Computed values

r²SCAN gives Co4Pd3Ni3 in P3m1, trigonal (-1% uniaxial deformation along [11-20]) a magnetic moment per atom of 1.1 μ_B/atom.